Simulation summary

| Compound | Symmetry | Case | Theory | Result |
|---|---|---|---|---|
| V3Ti | Fm-3m | magnesium dopant on a titanium site, 1 in 8 | HSE03 | density of electronic states g(E) within roughly 0.4 eV on either side of the Fermi level 1.325 states/eV per atom |
| HfZr2Ti5N8 | R3m | C substituting for N (site 3 of 8), 4.17% C | r2SCAN+D3(BJ)-ATM | density of electronic states g(E) within roughly 0.4 eV on either side of the Fermi level 0.378 states/eV per atom |
| Y3LaBa3O9 | R3 | - | PBEsol | formation energy -3.3 eV atom⁻¹ |
| In2ScYN4 | I4/mmm | neutral interstitial fluorine atom, 32-atom cell, from the pure elements | SevenNet-l3i5 (machine-learned potential) | E_f -0.9 eV |